Task: estimate the rev-vdW-DF2 result for the surface dissociation step COH* + * → CO* + H* on Co/Si-terminated CoSi(100) (remark: this method missed its lab check; the saddle has no imaginary mode on a rigid slab; the saddle is mainly another motion than the bond's breaking).
Answer: activation barrier from the adsorbed reactant 0.21 eV

Task: estimate the r2SCAN on r2SCAN+rVV10 geometries result for the reaction Zn-O + H2O → Zn-OH + H-O of one molecule with one Zn-O bond in InGaZnO$_{4}$ in the amorphous state (single site picked for low TS energy, d(Zn–O) = 1.97 Å, attacked Zn coordination 4 O, leaving O coordination 2 Zn + 2 In, angles to the bond at that O = 84°, 113°, 166°) (remark: the same calculation in r2SCAN+rVV10 missed its lab check on reaction energies; a learned potential made the glass; other bonds change too; the search is unsure in glasses with a metal; the attacked bond doesn't fully break).
Answer: reaction energy (from the free gas and the empty glass, negative if favourable) -0.20 eV

Task: estimate the harmonic transition-state theory on optB88-vdW//rev-vdW-DF2 result for the reaction SiF2I* → SiFI* + F* on Si-terminated Mo3Si(110) (remark: the same calculation in rev-vdW-DF2 missed its lab check on barriers).
Answer: log10 of the forward rate constant in s⁻¹ (200 °C) 3.8, log10 of the forward rate constant in s⁻¹ (300 °C) 5.4, log10 of the forward rate constant in s⁻¹ (400 °C) 6.5 and log10 of the backward rate constant in s⁻¹ (300 °C, per site at unit coverages) 9.1

Q: What does r2SCAN+rVV10 give for one Xe atom in glassy SiO$_{2}$ of low density (transition state with closest guest–host pair Xe···O at 3.03 Å, in one cell's bottleneck, bounded by a ring of 8 Si plus 8 O and centred 2.7 Å from the nearest atom of the glass without the guest) (remark: the glass is a bond-switching model)?
A: The harmonic wavenumber of the guest with the glass held still (highest mode) is 110 cm-1 and the harmonic wavenumber of the guest with the glass held still (2nd highest mode) is 70 cm-1.

Q: What does transition-state theory on r2SCAN+rVV10 give for MoCl5 adsorbed on a full inhibitor layer of (dimethylamino)trimethylsilane (bound by SiMe3(NMe2) → SiC5H14N* + ½ H2; 1.9 per nm²) on bare Ru(0001) (1.57 nm² cell) (remark: not checked against measurements; the inhibitors move aside, over an unknown barrier; with estimated vibrations)?
A: The Arrhenius activation energy of molecular desorption (400 °C) is 5.07 eV, the log10 of the prefactor of molecular desorption in s⁻¹ (400 °C) is 18.6, the log10 of the rate constant of molecular desorption in s⁻¹ (250 °C) is -30.3, the log10 of the rate constant of molecular desorption in s⁻¹ (400 °C) is -19.4 and the log10 of the rate constant of molecular desorption in s⁻¹ (550 °C) is -12.5.

Q: What does transition-state theory on r2SCAN+rVV10 give for tetrakis(dimethylamido)hafnium adsorbed on a full inhibitor layer of (dimethylamino)trimethylsilane (bound by SiMe3(NMe2) → SiC5H14N* + ½ H2; 2.0 per nm²) on pristine Co(0001) (1.47 nm² periodic slab, gas held at 10 Pa) (remark: not checked against measurements; with estimated vibrations)?
A: The log10 of the equilibrium fractional coverage by the intact molecule, ignoring reactions (250 °C) is -7.7.

Task: estimate the r2SCAN+rVV10 result for few-layer WS$_{2}$ (N = 3, stacking order AbA BcB AbA) (stacking order: bottom → top, anions: uppercase, doping: symmetric dual gate, carrier temperature: 300 K, geometry: fixed) (remark: not checked against measurements).
Answer: share of the carriers on layer 1 from the bottom with 3×10¹³ holes per cm² 0.24, share of the carriers on layer 2 from the bottom with 3×10¹³ holes per cm² 0.52, share of the carriers on layer 3 from the bottom with 3×10¹³ holes per cm² 0.24, share of the carriers on layer 1 from the bottom with 1×10¹³ holes per cm² 0.21, share of the carriers on layer 2 from the bottom with 1×10¹³ holes per cm² 0.57 and share of the carriers on layer 3 from the bottom with 1×10¹³ holes per cm² 0.21

Task: estimate the HSE06+rVV10 on r2SCAN+rVV10 geometries result for one Ag atom on free-standing pristine monolayer 1H-WSe$_{2}$, at 2% biaxial tension (remark: the same calculation in r2SCAN+rVV10 missed its lab check).
Answer: binding energy (at its deepest site, against the free atom, positive if bound) 0.62 eV and energy relative to the free atom (at the transition state for passing through) 2.50 eV

Q: What does PBEsol + transition-state theory with r2SCAN vibrations give for Ru_ad on Ru/Si-terminated RuSi(211) (CsCl type) (unreconstructed surface) (remark: the same calculation in r2SCAN missed its lab check on pure metals' adatoms; its lowest form is Ru on Si's site plus Si adatom; a lower path may exist; uses lower magnetic states in which it wasn't relaxed; this ideal face wouldn't be stable in equilibrium)?
A: The log10 of the defect's own diffusion coefficient in cm²/s at 300 °C (across [01-1]) is -17.3, the log10 of the surface mass-transport diffusivity δD in cm³/s at 100 °C (across [01-1], stoichiometric crystal) is -61.3, the log10 of the surface mass-transport diffusivity δD in cm³/s at 300 °C (across [01-1], stoichiometric crystal) is -43.0 and the log10 of the surface mass-transport diffusivity δD in cm³/s at 400 °C (across [01-1], stoichiometric crystal) is -37.9.

Task: estimate the r2SCAN+rVV10 result for one He atom in amorphous ZrO2 (at one cell's bottleneck, in a ring of 4 Zr and 4 O atoms, centred 1.62 Å from the nearest atom of the undisturbed glass, closest contact He to O 1.90 Å, at the transition state) (remark: a learned potential made the glass).
Answer: Bader charge of He -0.03 e, largest displacement of an atom of the glass 0.42 Å and strain energy of the glass 0.54 eV

Q: What does one-shot HSE06 on r2SCAN+rVV10 orbitals and geometries give for a free-standing (111) film of 8 cation layers cut from polar orthorhombic (Pca21) HfO2 (polar axis c, with 4 H2O taken up on each face and 1 × (H⁺ taken off on the positive face and H⁺ added on the negative face) per 45 Å² cell) (remark: this method missed its lab check; some molecules are loosely bound and turn easily; sensitive to the arrangement of H; the k-mesh can miss a band edge)?
A: The ionisation energy (from the bulk band edge, polarization's positive face) is 7.08 eV and the ionisation energy (from the bulk band edge, polarization's negative face) is 5.89 eV.

Q: What does r2SCAN-D4//ωB97X-D3(BJ) give for the reaction TiClI(g) → TiCl(g) + I(g) (remark: not checked against measurements)?
A: The bond dissociation energy at 0 K is 3.57 eV.

Q: What does LC-ωPBE-D3(BJ)/SMD//B3LYP-D4 give for the attack of OH⁻ in water that splits the Si–O bond of the anionic borosilicate glass model cluster [Si(OH)$_{3}$–OB(OH)$_{3}$]⁻ (3 additional explicit water molecules, 1 M etchant, associative mechanism) (remark: this method missed its lab check; continuum solvation is poor at so high a charge)?
A: The Gibbs energy of the reactant complex relative to the separated reactants (25 °C) is 2.1 kJ/mol, the Gibbs energy of the first transition state relative to the separated reactants (Si-O forms, 25 °C) is 69.6 kJ/mol, the Gibbs energy of the intermediate relative to the separated reactants (adduct, 25 °C) is 43.3 kJ/mol, the Gibbs energy of the second transition state relative to the separated reactants (Si-O breaks and H transfer, 25 °C) is 57.2 kJ/mol and the Gibbs energy of the product complex relative to the separated reactants (25 °C) is 15.0 kJ/mol.

Task: estimate the scalar-relativistic CCSD(T) result for the isolated neutral Nb–La diatomic system (lowest electronic state found, relative to the separated-atom limit) (remark: not checked against measurements).
Answer: interaction energy (1.4 Å apart) 46.27 eV, interaction energy (1.5 Å apart) 28.33 eV, interaction energy (1.6 Å apart) 16.48 eV and interaction energy (1.8 Å apart) 3.666 eV

Task: estimate the r2SCAN result for H at the [-111] Σ13 (431) symmetric tilt grain boundary in bcc Mo (Mo-site substitution, d = 0.9 Å from the GB plane, GB area per solute 1.01 nm²) (remark: this method missed its lab check; the solute relaxes over 1 Å off that site).
Answer: segregation energy from an interstitial site in bulk Mo (negative if bound) 0.92 eV

Task: estimate the LAK + a wind-force scattering model result for the jump of one solute Ta atom into a neighboring Ir vacancy in iridium in Fm-3m, No. 225 (jump vector (0, 0.5, 0.5) in fractional coordinates, jump length 2.72 Å) (remark: the same calculation in r2SCAN missed its lab check; its sign is often wrong in transition metals).
Answer: electron-wind coefficient K, the wind's effective charge times the resistivity (negative if pushed along the electron flow) (current along the jump) 119 μΩ cm

Task: estimate the transition-state theory on HSE06-D3(BJ)//r2SCAN+rVV10 with a CCSD(T) cluster correction result for the reaction Ga(CH3)3(g) + H* → Ga(CH3)2* + CH4(g) (exchange with a surface group; the two bonds swap partners) at a surface Si atom on hydrogen-passivated silicon (110) surface (simulation cell of area 1.25 nm²) (remark: not checked against measurements).
Answer: log10 of the rate constant of crossing the barrier in s⁻¹ (from the adsorbed state, 800 °C) 4.7 and log10 of the rate constant of crossing the barrier in s⁻¹ (from the adsorbed state, 1000 °C) 5.8

Task: estimate the transition-state theory on HSE06-D3(BJ)//r2SCAN+rVV10 result for the reaction MoOF4 → MoOF3* + F* on OH-terminated amorphous Ta$_{2}$O$_{5}$ (4.7 OH nm⁻²) (1.27 nm² periodic slab, gas held at 10 Pa) (remark: r2SCAN+rVV10 missed its lab check on sticking probabilities; includes a surface proton's move; one patch of a glass that a learned potential made; the product can fall back, so it assumes a further step that takes 1 s; the slab has a lower form; with estimated vibrations).
Answer: log10 of the net rate per site in s⁻¹, ignoring competing reactions (150 °C) -7.5, log10 of the net rate per site in s⁻¹, ignoring competing reactions (250 °C) -6.0, log10 of the net rate per site in s⁻¹, ignoring competing reactions (350 °C) -5.2 and log10 of the net rate per site in s⁻¹, ignoring competing reactions (450 °C) -6.1

Task: estimate the LAK on r2SCAN geometries result for an O atom (bonded to 3 In; 3.16 Å from the defect) at an O vacancy holding one H (charge -1; as H on metal; the missing O was bonded to 2 In and 1 Ga; nearest metals In at 1.9 Å, Ga at 2.1 Å, In at 2.3 Å, Zn at 2.7 Å and Zn at 3.2 Å) in a-In–Ga–Zn–O with cation ratio In:Ga:Zn = 2:1:1 (remark: such values missed their lab check; a learned potential made the glass; it may ionize in a larger cell; metals trap two of the electrons, and in HSE06 such forms are almost never as stable as charge +1).
Answer: quadrupole coupling C_Q of ¹⁷O 5.03 MHz

Q: What does scalar-relativistic LDA give for the isolated neutral Ge–Kr diatomic system (lowest electronic state found, relative to the separated-atom limit) (remark: not checked against measurements)?
A: The interaction energy (0.6 Å apart) is 1045.0 eV, the interaction energy (0.7 Å apart) is 579.8 eV, the interaction energy (0.8 Å apart) is 338.5 eV, the interaction energy (0.9 Å apart) is 209.8 eV, the interaction energy (1 Å apart) is 136.0 eV and the interaction energy (1.1 Å apart) is 90.42 eV.

Q: What does PBE0-D3(BJ)//ωB97X-D3(BJ) give for the reaction ReO$_{3}$Br(g) → ReO$_{2}$Br(g) + O(g) (remark: not checked against measurements)?
A: The bond dissociation energy at 0 K is 5.96 eV.

Task: estimate the HSE06 ΔSCF on r2SCAN geometries result for a Zn atom (neighbours O at 1.92, 1.94 and 2.09 Å; H at 1.76 Å; nearest metal Zn at 2.95 Å; 1.76 Å from the defect) at an O vacancy holding two H (charge +2; as one H on metal and a hydroxyl; the missing O was bonded to 3 In and 1 Zn; nearest metals Zn at 2.1 Å, In at 2.1 Å, In at 2.2 Å, In at 2.7 Å and Zn at 2.8 Å) in amorphous In-Zn-O with In:Zn = 1:3 (remark: not checked against measurements; a learned potential made the glass; without the cell's charged background, about 0.2 eV higher per unit of positive charge).
Answer: core-level Zn 2p binding-energy shift (relative to its element's mean in the defect-free film) 0.25 eV

Task: estimate the HSE06 result for a V_Si defect near SiO$_{2}$-covered Si(001) (model 3) (site with 4 bonded Si neighbours, 4.8 Å into Si from interface 2) (remark: one site in one model; the defect moves or rebonds away from this site).
Answer: net spin moment (charge state -1) 1 μB, shortest distance across the vacancy, Si-Si (charge state -1) 2.39 Å and largest Hirshfeld spin of one atom, on Si (charge state -1) 0.38 μB

Q: What does RPBE on rescaled r2SCAN geometries give for a free-standing 0.46 nm diameter [111] nanowire of scandium trialuminide in Pm-3m, No. 221 (7-atom Al$_{5}$Sc$_{2}$ repeat unit, axial transport at 300 K) (remark: not checked against measurements; partly reconstructed from the ideal cut; its moments gain little, and may vanish with more k-points)?
A: The ballistic conductance (Fermi level shifted by -0.2 eV) is 1.02 G₀, the ballistic conductance (Fermi level shifted by -0.1 eV) is 1.02 G₀, the ballistic conductance (Fermi level shifted by +0.1 eV) is 1.87 G₀ and the ballistic conductance (Fermi level shifted by +0.2 eV) is 1.66 G₀.